r²SCAN ΔSCF on r²SCAN+rVV10 geometries run on bare m-HfO₂(001) surface, O atom (bonded to Mo) of intact adsorbed MoO2Cl2, coverage 0.95 per nm² (remark: not checked against measurements; the surface is metastable, as it has a lower form; partly dissociated, with a bond stretched by over 18%; at best metastable, as a reacted form is lower; a bond of the surface opens) finished: ΔEB(O 1s) relative to Mo-bonded O in MoO₂Cl₂ gas = -2.02 eV, O 1s initial-state shift vs. Mo-bound O in MoO₂Cl₂(g) = -0.43 eV, final-state term of ΔBE(O 1s) vs. gas-phase MoO₂Cl₂ (reference O bonded to Mo) = -1.59 eV
RPBE//rev-vdW-DF2 run on CN adsorbed on Co/Si-terminated CoSi₂(110), 1.21 nm² cell (remark: not checked against measurements) finished: mean formation energy per adsorbate at 10.7 per nm², referenced to CH₄(g), NH₃(g) and H₂(g) = 3.47 eV, mean formation energy per adsorbate at 11.5 per nm², referenced to CH₄(g), NH₃(g) and H₂(g) = 3.61 eV, mean formation energy per adsorbate at 13.2 per nm², referenced to CH₄(g), NH₃(g) and H₂(g) = 3.86 eV
harmonic transition-state theory on optB88-vdW//rev-vdW-DF2 run on reaction CO* → C* + O* on Al-terminated Al₃Ta(110) (remark: the same calculation in rev-vdW-DF2 missed its lab check on barriers) finished: decadic logarithm of the forward rate coefficient in s⁻¹ at 200 °C = 5.3, decadic logarithm of the forward rate coefficient in s⁻¹ at 300 °C = 6.5, decadic logarithm of the forward rate coefficient in s⁻¹ at 400 °C = 7.3, log10 of the site-normalized backward rate constant in s⁻¹ at unit coverages, 300 °C = -0.9, log10 of the probability of reaction per surface impingement from the gas at 300 °C = -1.9
rev-vdW-DF2 run on splitting of Al(CH₃)₂Br* into Al(CH₃)Br* + CH₃* on the mixed aluminum/scandium-terminated Al₃Sc(111) surface finished: Al-C separation at the saddle point for the dissociating bond = 2.37 angstrom, modulus of the imaginary harmonic frequency of the transition structure on a rigid slab = 148 cm-1, net adsorbate charge at the transition state from Bader analysis = -1.02 e, E_ZPE(TS) − E_ZPE(IS) = -0.03 eV
r²SCAN on r²SCAN+rVV10 geometries run on gaseous trichlorooxovanadium (VOCl3), Cl atom (bonded to V; one of 3 alike), isolated molecule finished: Bader atomic charge q(Cl) in the electronic ground state = -0.44 e, final-state Bader charge of Cl, including the core-hole charge = 0.16 e
r²SCAN molecular dynamics run on trisilicon tetranitride, nitrogen recoil atom, β-Si3N4 structure, on a threefold axis, bonded to 3 Si, 182-atom cell at 0 K, kicked about 3° off the line of one of its bonds, away from that neighbour, 58° from pointing at a bonded neighbour, 92° from the c axis, on a line that passes 1.2 Å from the N atom 2.5 Å ahead, one trajectory after a recoil of 17.2 eV finished: excess potential energy over the defect-free crystal at t = 26.35 fs = 11.93 eV, excess potential energy over the defect-free crystal at t = 38.96 fs = 13.79 eV, excess potential energy over the defect-free crystal at t = 59.05 fs = 14.50 eV, excess potential energy over the defect-free crystal at t = 89.37 fs = 12.19 eV, excess potential energy over the defect-free crystal at t = 131.22 fs = 12.03 eV, excess potential energy over the defect-free crystal at t = 194.38 fs = 11.80 eV
PBEsol + non-self-consistent spin-orbit coupling on rescaled r²SCAN geometries run on IrAl (space group Pm-3m, No. 221), freestanding (111) thin film (t = 0.43 nm), 5 atomic layers, both faces Al-terminated, 300 K, current along [10-1] (remark: not checked against measurements; very sensitive to the Fermi level) finished: width-normalized ballistic conductance at ΔEF = -0.2 eV = 4.99 G₀/nm, width-normalized ballistic conductance at ΔEF = -0.1 eV = 4.79 G₀/nm, width-normalized ballistic conductance at ΔEF = +0.1 eV = 1.86 G₀/nm, width-normalized ballistic conductance at ΔEF = +0.2 eV = 1.63 G₀/nm
rev-vdW-DF2 run on SiBr₃N(CH₃)₂/Mo₅Si₃(110) (Si-terminated) finished: C-N bond length of the adsorbed species = 1.47 angstrom, N-Si bond length of the adsorbed species = 1.72 angstrom, maximum Si-Br bond length within the adsorbate = 2.24 angstrom
r²SCAN+rVV10//rev-vdW-DF2 run on CH₃NH₂* → CH₂NH₂* + H* on Ru(0001) (remark: the same calculation in rev-vdW-DF2 missed its lab check) finished: Ea from the adsorbed reactant = 0.69 eV, apparent activation energy relative to the gas-phase reactant = -0.83 eV
r²SCAN ΔSCF on r²SCAN+rVV10 geometries run on Ge(100)-p(2×2) (clean, buckled dimers), C atom (in C9H24HfN3; bonded to 3 H and C; C-C 1.51 Å; one of 2 alike) of the adsorbed product of the step Hf(NEtMe)4 → Hf(NEtMe)3* + NEtMe*, coverage 0.78 per nm² (remark: not checked against measurements; the product may have lower forms) finished: C 1s core-level shift vs. C bound to 3 H and another C in gas-phase TEMAH = -0.52 eV, initial-state part of the C 1s shift (relative to C bonded to 3 H and C in gaseous Hf(NEtMe)4) = 1.24 eV, final-state (screening) part of the C 1s shift (relative to C bonded to 3 H and C in gaseous Hf(NEtMe)4) = -1.76 eV
hybrid DFT (HSE06) run on interstitial F in a stack of amorphous HfO2 between Ti3AlC(001) electrodes, 1.7 Å from the electrode's outer plane at interface 1, 7.2×10¹³ per cm² (remark: one site in one model; includes a false magnetism of the electrode) finished: number of electrons the electrode gains from the defect, from Bader analysis = -0.33, fluorine Bader charge = -0.84 e
DFT (r2SCAN) run on amorphous In-Ga-Zn oxide (In:Ga:Zn = 5:1:3), O atom (bonded to 2 In, 1 Ga and 1 Zn; 3.12 Å from the defect) at an O vacancy holding two H (charge 0; as two H on metals; the missing O was bonded to 3 In and 1 Zn; nearest metals In at 1.9 Å, In at 2.5 Å, In at 2.5 Å, Zn at 2.6 Å and In at 3.6 Å) (remark: such values missed their lab check; a learned potential made the glass; the sign means little, as η is near 1) finished: oxygen-17 quadrupolar coupling C_Q = 1.32 MHz, EFG tensor asymmetry = 0.94
RPBE run on a 5-atom Al cluster on Pt(111), lowest form found, unreacted with the surface (remark: the same calculation in r2SCAN+rVV10 missed its lab check; a larger cell may hold a lower, longer shape; rests on an intact structure that is metastable against reacting with the surface) finished: detachment energy of one atom to an isolated adatom = -0.21 eV
ωB97M-V//PBE0-D3(BJ) run on gas-phase reaction Zn(N(CH3)2)(C2H5) → Zn(N(CH3)2) + C2H5 (remark: not checked against measurements) finished: enthalpy change for the reaction at 298 K = 291.7 kJ mol⁻¹
r²SCAN ΔSCF run on amorphous mixed oxide of indium, gallium and zinc in the atomic proportions 4:1:1, O atom (neighbours In at 2.09 Å (which has 4 O), Zn at 2.22 Å (5 O), In at 2.22 Å (5 O), In at 2.28 Å (6 O)), defect-free, quenched sample 4 (remark: not checked against measurements; a learned potential made the glass) finished: oxygen 1s core-level binding energy minus its mean value in the film without defects = 0.40 eV
harmonic transition-state theory on rev-vdW-DF2 run on the reaction CH2CO* → CH2* + CO* on Ni-terminated δ-Ni2Si(100) (axes b < a < c) (remark: this method missed its lab check on barriers) finished: decadic logarithm of the forward rate coefficient in s⁻¹ at 200 °C = 11.4, decadic logarithm of the forward rate coefficient in s⁻¹ at 300 °C = 11.7, decadic logarithm of the forward rate coefficient in s⁻¹ at 400 °C = 11.9, log10 of the site-normalized backward rate constant in s⁻¹ at unit coverages, 300 °C = 6.1, log10 of the probability of reaction per surface impingement from the gas at 300 °C = 0.0
harmonic transition-state theory on rev-vdW-DF2 run on reaction AlCpI* → AlI* + (Cp)* on Al-terminated γ-TiAl(110) (remark: this method missed its lab check on barriers) finished: decadic logarithm of the forward rate coefficient in s⁻¹ at 200 °C = 8.5, decadic logarithm of the forward rate coefficient in s⁻¹ at 300 °C = 9.2, decadic logarithm of the forward rate coefficient in s⁻¹ at 400 °C = 9.7, log10 of the site-normalized backward rate constant in s⁻¹ at unit coverages, 300 °C = 10.7
r²SCAN-D4//ωB97X-D3(BJ) run on gaseous AsH2(NCO), name: (isocyanato)arsine (remark: not checked against measurements) finished: vertical ionization energy = 9.83 eV, adiabatic IP = 9.48 eV, EA_adiab = 0.78 eV, vertical photodetachment energy of the anion = 2.54 eV
ωB97X-D3(BJ) run on gaseous CClI3⁺, doublet, rearranged, cation of: chlorotriiodomethane finished: stockholder (Hirshfeld) charge on C = -0.08 e, stockholder (Hirshfeld) charge on Cl = 0.09 e, least positive iodine partial atomic charge (Hirshfeld) = 0.19 e, maximum Hirshfeld partial charge among the I atoms = 0.40 e, Hirshfeld ρs(C) = 0.03, Hirshfeld ρs(Cl) = 0.00
binary-encounter-Bethe (BEB) theory on Hartree-Fock orbitals with an ωB97M-V threshold run on gaseous MoCp(CO)(NO), name: carbonyl(cyclopentadienyl)(nitrosyl)molybdenum (remark: not checked against measurements; its ionization threshold is unsure; Hartree-Fock's electronic state may differ from DFT's) finished: Maxwellian electron-impact ionization rate coefficient at Te = 2 eV = 1.2e-15 m³/s, Maxwellian electron-impact ionization rate coefficient at Te = 3 eV = 6.9e-15 m³/s, Maxwellian electron-impact ionization rate coefficient at Te = 5 eV = 3.4e-14 m³/s, Maxwellian electron-impact ionization rate coefficient at Te = 10 eV = 1.5e-13 m³/s
PBEsol ΔSCF on r²SCAN+rVV10 geometries run on CH₃-terminated amorphous SiO₂ (4.1 Si-CH₃ nm⁻²), surface Si atom (bonded to 2 O and C, and to F of the adsorbate; 1.9 Å below the adsorbate-free surface's top heavy atom) beside reacted F2 (split into F (on Si) and CH3F (with CH3 from the slab, with no bond to the surface)), coverage 0.69 per nm² (remark: its lab check passed, but had no case like this; one small patch, and a learned potential made the glass; other products may be lower) finished: Si 2p3/2 BE (vs. E_vac of the adsorbate-free surface, one-point calibration to experiment) = 107.52 eV, XPS chemical shift of Si 2p3/2 from the substrate component = -0.31 eV
ωB97X-D3(BJ) run on gaseous GeH2(OH)2⁺, doublet, cation of: dihydroxygermane finished: distance from central Ge to ligand H = 1.511 angstrom, distance from central Ge to ligand O = 1.832 angstrom, H–Ge–H valence angle = 127 degrees, H-Ge-O bond angle (min.) = 107 degrees, largest hydrogen–germanium–oxygen bond angle = 114 degrees, O–Ge–O valence angle = 74 degrees
optB88-vdW//rev-vdW-DF2 run on nickel disilicide (3 3 1) (space group Fm-3m, No. 225), outer planes as cut: Si/Si/Ni/Si at depths of 0.0/0.6/0.9/1.2 Å (remark: not checked against measurements) finished: electron work function = 5.0 eV [observed: NiSi2 (Fm-3m): work function 5.03 eV]
HISS + transition-state theory with r²SCAN prefactors run on interstitial H in amorphous InGaZnO4 of low density (5.24 g/cm³), 168-atom sample no. 8 (remark: a learned potential made the glass; the activation energy is too high, to judge by measurements) finished: log₁₀(D / cm² s⁻¹) in charge state +1 at 100 °C = -24.3, log₁₀(D / cm² s⁻¹) in charge state +1 at 200 °C = -19.5, log₁₀(D / cm² s⁻¹) in charge state +1 at 300 °C = -16.3, log₁₀(D / cm² s⁻¹) in charge state +1 at 400 °C = -14.2
ωB97M-V/SMD//B3LYP-D4 with no outer waters run on aqueous C3H8NO3⁺, singlet, protonated at alcohol O, amine N and carboxyl O; ligand, in any protonation state: L-serinate finished: most negative donor-atom IAO charge = -0.65 e, net atomic charge of the most positive H from IAO population analysis = 0.441 e
DFT (r2SCAN) run on metallic rhodium (space group Fm-3m, No. 225), Ru replacing Rh at the coherent twin interface with (111) twin plane (remark: not checked against measurements) finished: segregation energy at the site closest to the fault plane (negative = bound) = -0.035 eV
r²SCAN ΔSCF on r²SCAN+rVV10 geometries run on hydroxyl-terminated α-Al₂O₃(0001) at a bridging OH coverage of 15.3 nm⁻², Si atom (in Cl3Si; bonded to 3 Cl, and to O of the surface) of the adsorbed product of the step O-H* + SiCl4 → O-SiCl3* + HCl, coverage 0.73 per nm² (remark: not checked against measurements; the product may have lower forms) finished: Si 2p3/2 CLS relative to Si coordinated to 4 Cl in an isolated SiCl₄ molecule = -2.43 eV, initial-state contribution to the Si 2p3/2 core-level shift relative to Si bonded to 4 Cl in gas-phase SiCl₄ = -1.64 eV, final-state contribution to the Si 2p3/2 core-level shift relative to Si bonded to 4 Cl in gas-phase SiCl₄ = -0.79 eV
ωB97M-V//ωB97X-D3(BJ) run on gaseous WH4, name: tungsten tetrahydride finished: energy change on structural relaxation of the cation after vertical ionization = -0.06 eV, anion relaxation energy (E_relaxed − E_neutral geometry) = -0.34 eV
scalar-relativistic r²SCAN run on an isolated pair of neutral O and Ir atoms, lowest electronic state found, spin-unrestricted finished: N↑ − N↓ at 0.2 Å separation = 1, N↑ − N↓ at 0.25 Å separation = 1, N↑ − N↓ at 0.3 Å separation = 1, N↑ − N↓ at 0.35 Å separation = 3, N↑ − N↓ at 0.4 Å separation = 3, N↑ − N↓ at 0.45 Å separation = 3
r²SCAN+rVV10//rev-vdW-DF2 run on CH₃NHCH₂CH₂(ads) on Ni(111) (remark: the same calculation in rev-vdW-DF2 missed its lab check) finished: ΔEf (vs. CH₄(g), NH₃(g), H₂(g)) = 2.02 eV
r²SCAN+rVV10 run on wurtzite AlN with Ca on 25% of the cation sites and Ge on 25% of the cation sites, stress-free, one quasi-random Al24Ca12Ge12N48 cell finished: effective CN of N = 3.2, average bond length of N = 1.909 angstrom
ωB97X-D3(BJ) run on gaseous NbF2⁺, triplet, cation of: niobium difluoride finished: zero-point energy = 0.103 eV